Computed values

With r2SCAN+rVV10, we obtain for a freestanding (111)-oriented Hf0.5Zr0.5O2 thin film 8 cation layers thick, cut from the ferroelectric orthorhombic Pca2_1 phase (polar axis c, Hf and Zr in alternate planes, in-plane lattice relaxed, with areas as cut, bare) (remark: the same calculation in HSE06 missed its lab check; the k-mesh can miss a band edge) a depth of the bulk valence band maximum below the vacuum level of the positive polar face of 5.64 eV and an ionisation energy from the bulk band edge (polarisation's negative face) of 8.93 eV.
With r2SCAN-D4//ωB97X-D3(BJ), we obtain for gaseous Nb(O)H3 (name: trihydridooxoniobium) (remark: not checked against measurements) an ionisation energy (vertical) of 11.30 eV, an adiabatic ionization energy (rearranged cation) of 8.33 eV, a vertical first electron affinity of 1.07 eV, an adiabatic electron affinity EA_ad of 1.49 eV and a vertical electron detachment energy of the anion of 1.79 eV.
With r2SCAN+rVV10, we obtain for the ligand transfer F* + Al(CH3)3 → CH3* + AlF(CH3)2, which hands CH3 to a top Hf atom (originally bonded to 6 F) on (100) HfF4 (cell area 1.52 nm²) a length of the C–Hf bond formed in the reaction, in the product geometry of 2.16 Å.
With rev-vdW-DF2//PBE0-D3(BJ), we obtain for the gas-phase reaction AlH2(Me-amd) → AlH + HMe-amd (HMe-amd: N,N'-dimethylacetamidine, Me-amd: N,N'-dimethylacetamidinate) (remark: the same calculation in ωB97M-V missed its lab check on main-group barriers; the saddle lies below the separated products; a bond opens before this saddle, over an unknown barrier) an activation enthalpy at 298 K (one step) of 231.2 kJ/mol.